First-principles data

Q: What does r2SCAN+U give for Ga2PtCoO6 (space group Ibca)?
A: The density is 7.79 g/cm³ and the energy above competing phases is 26 meV/atom.

Q: What does r²SCAN give for Li2RuTaO6 (space group Pc)?
A: The bulk modulus is 143 GPa.

Task: estimate the r2SCAN+U result for TiVO3 (space group Pnma).
Answer: volume 10 Å³ per atom

Q: What does r²SCAN give for Sc3Nb2Ge3 (space group P63/mcm)?
A: The shear modulus is 83 GPa and the Young's modulus is 204 GPa.